r²SCAN+rVV10 predicts that Fm-3m K2SiF6(111) with a P63/mmc Sr(0001) overlayer has a shortest distance across of 3.29 Å and an interface dipole of 1.50 eV. r²SCAN+rVV10 with HSE06 band edges gives a Pnnm FeAs2(010)/Cmc21 Y3GaO6(110) heterostructure a valence offset (film less substrate) of 2.26 eV and a conduction offset (film less substrate) of -1.85 eV. r²SCAN+rVV10 gives Fm-3m Co2FeAl(111) with a P6/mmm YSi2(11-20) overlayer a work of separation of 4.08 J/m², a shortest distance across of 2.22 Å and a contact potential of -0.239 eV. r²SCAN+rVV10 predicts that Fm-3m Cu(111) on R-3m Sb2Te3(0001) has a shortest distance across of 2.68 Å and an interface dipole of 0.744 eV. r²SCAN+rVV10 predicts that I-42d CuAlS2(101) with a Pbcm CaNb2O4(010) overlayer has a work of separation of 0.754 J/m², a shortest distance across of 2.85 Å and an interface dipole of -1.85 eV. r²SCAN+rVV10 gives Pnma Sb2Se3(100) with a Fm-3m LaH2(110) overlayer a shortest distance across of 2.88 Å and an interface dipole of -3.32 eV. HSE06+SOC gives SiSn (Sn fraction 0.09375)/SiGe (Ge fraction 0.1875), strained to Si0.21875Ge0.78125 (001) an electron barrier from the first layer into the second of -0.0514 eV, a hole barrier from the first layer into the second of 0.0228 eV, a calculated first layer's gap of 0.691 eV and a calculated second layer's gap of 0.662 eV. r²SCAN+rVV10 with HSE06 band edges predicts that Fm-3m KI(100) on Pnma Ca2Si(001) has a valence offset (film less substrate) of -4.10 eV and a conduction offset (film less substrate) of -0.0691 eV. r²SCAN+rVV10 with HSE06 band edges gives a Pm-3m Ca3SnO(100)/Fm-3m YN(100) heterostructure a valence offset (film less substrate) of 1.99 eV and a conduction offset (film less substrate) of 1.17 eV. DFT (r2SCAN) predicts that Zn on top of CdSe(000-1) has an interface energy of 0.0931 J/m². r²SCAN+rVV10 predicts that Pt5 Sc4 Sr1 (P4/mmm) has a volume of 18.7 Å³/atom. DFT (r2SCAN) gives TaCo4Al3 (I4/mmm) a density of 8.47 g/cm³, an energy above competing phases of 26 meV/atom, a cohesive energy of 5.20 eV/atom and a states at Fermi level of 0.25 per eV per atom. DFT-PBEsol gives TiFe (Pm-3m) (partner: Cu(001)) a work of adhesion to Cu(001) by PBEsol of 3.52 J/m², a wetting ratio with Cu(001) by PBEsol of 0.96 and an energy of the interface with Cu(001) by PBEsol of 1.42 J/m². r²SCAN+rVV10 with HSE06 band edges predicts that a P21/c Ag2SiS3(10-1)/I41/amd ZrSiO4(100) heterostructure has a valence offset (film less substrate) of 3.53 eV and a conduction offset (film less substrate) of -0.456 eV. r²SCAN+rVV10 with HSE06 band edges predicts that I4/mmm Pt2Si(100) on P63mc ZnS(10-10) (remark: this method failed a lab check: a barrier's change between two metals on one substrate) has an electron barrier of 1.60 eV and a hole barrier of 1.84 eV. r²SCAN+rVV10 with HSE06 band edges predicts that Pm-3m VIr3(111) on C2/c Nb2O5(100) (remark: this method failed a lab check: a barrier's change between two metals on one substrate) has an electron barrier of 0.792 eV and a hole barrier of 3.32 eV. r²SCAN+rVV10 predicts that C2/m AlNbO4(001) with a Fm-3m Au(100) overlayer, fit 2 has a shortest distance across of 2.69 Å and an interface dipole of 0.668 eV. r²SCAN+rVV10 predicts that two-layer LuBiTe3 (remark: this method failed a lab check: work of separation) has a work of separation of 0.286 J/m². r²SCAN+rVV10 gives F-43m GaSb(110) on R-3m KNdTe2(10-11) a work of separation of 0.199 J/m², a shortest distance across of 2.80 Å and an interface dipole of 1.37 eV. r²SCAN+rVV10 gives Fm-3m ZrN(100) with a Pm-3m FeNi3(100) overlayer a work of separation of 2.99 J/m², a shortest distance across of 2.10 Å and a contact potential of 2.58 eV. r²SCAN+rVV10 with HSE06 band edges gives F-43m CdTe(110) on Cmcm YBO3(100) a valence offset (film less substrate) of 2.98 eV and a conduction offset (film less substrate) of -2.85 eV. DFT (r2SCAN) gives Y2Ga7 (C2/m) a density of 6.04 g/cm³, an energy above competing phases of 99 meV/atom, a cohesive energy of 3.55 eV/atom and a states at Fermi level of 0.47 per eV per atom. r²SCAN+rVV10 gives Fm-3m CeO2(111) with a Pm-3m ScPt(110) overlayer a shortest distance across of 1.96 Å and an interface dipole of -0.796 eV. r²SCAN+rVV10 with HSE06 band edges gives P-62m TaN(10-11) on P4/nmm SnO(001) (remark: this method failed a lab check: a barrier's change between two metals on one substrate) an electron barrier of -0.309 eV and a hole barrier of 0.551 eV. r²SCAN+rVV10 gives Fd-3m Ge(111) with an I4/m Ga2Te5(100) overlayer a work of separation of 1.10 J/m², a shortest distance across of 2.64 Å and an interface dipole of 0.195 eV. r²SCAN+rVV10 predicts that Pnma YF3(010) with a F-43m GaN(110) overlayer has a work of separation of 1.22 J/m², a shortest distance across of 1.94 Å and an interface dipole of 0.413 eV. r²SCAN+rVV10 gives Fm-3m BaO(100) with a Cmce BaSiN2(010) overlayer a work of separation of 0.637 J/m², a shortest distance across of 2.67 Å and an interface dipole of -0.193 eV. r²SCAN+rVV10 gives Pm-3m BaSnO3(100) with a Pnma Mg2SiO4(101) overlayer a work of separation of 2.26 J/m², a shortest distance across of 1.98 Å and an interface dipole of -0.972 eV. r²SCAN+rVV10 predicts that R-3m Ba3P2O8(0001) with a Fm-3m Au(111) overlayer (remark: this method failed a lab check: work of separation) has a work of separation of 0.457 J/m². r²SCAN+rVV10 with HSE06 band edges gives Pm-3m NiAl(110) on P31c Si3N4(10-10) (remark: this method failed a lab check: a barrier's change between two metals on one substrate) an electron barrier of 3.44 eV and a hole barrier of 2.70 eV. r²SCAN+rVV10 gives P-3m1 BaMg2Bi2(0001) on Fd-3m Si(111) a shortest distance across of 2.50 Å. r²SCAN+rVV10 predicts that I4/mcm SrS2(100) with a Fm-3m Ag(110) overlayer, fit 3 has a shortest distance across of 2.49 Å and an interface dipole of 0.367 eV.